First-principles data

According to LDA+U, trigonal Cs₂Li₄MoO₆ (space group #164) has an electron effective mass of 1.20 m₀.
At the PBEsol level, TaNO (space group C2/m) (+2.25% shear strain between [100] and [010]) shows an electron effective mass of 1.17 m₀.
At the PBEsol+D3 level, monoclinic C₆H₆Te₆ (space group #14) shows an electron effective mass of 1.95 m₀.
At the vdW-DF-C09 level, Ca4Bi2O (space group I4/mmm) (+2.4% shear strain between [001] and [100]) shows an electron effective mass of 0.19 m₀.
According to AM05, Li2MoO4 (space group Fd-3m) has an electron effective mass of 2.24 m₀.
According to HSE06, tetragonal Rb₂GeBr₄ (space group #139) has an electron effective mass of 0.21 m₀.
According to r²SCAN, trigonal CsYMnCl₆ (space group #163) (remark: doubtful) has an electron effective mass of 4.34 m₀.
At the rev-vdW-DF2 level, trigonal SiP₂O₆F₂ (space group #147) (-0.75% biaxial strain in the (0001) plane) shows an electron effective mass of 0.56 m₀.
At the GLLB-SC level, tetragonal ordered BaSe₀.₈Te₀.₂ (space group #87) (remark: doubtful) shows an electron effective mass of 0.43 m₀.
According to rev-vdW-DF2, monoclinic In₂AlTeSe₂ (space group #8) has an electron effective mass of 0.10 m₀.
According to SCAN, rhombohedral Sc₂S₂Se (space group #166) has an electron effective mass of 0.82 m₀.
At the TASK level, monoclinic CsSbH (space group #12) (remark: doubtful) shows an electron effective mass of 1.06 m₀.